Computed values

compound, case, theory, remark, bonded O–Si distance [Å], O–Sb bond length to the adsorbate [Å]
"hydroxylated α-cristobalite SiO2(101) (single silanols, 4.9 OH/nm²)", "surface O atom (bonded to Si, and to Sb of the adsorbate; 0.4 Å below the adsorbate-free surface's top heavy atom) beside the adsorbed product of the step O-H* + SbCl3 → O-SbCl2* + HCl, adsorbate coverage of 0.61 per nm²", r2SCAN+rVV10, the product may have lower forms, 1.60, 1.93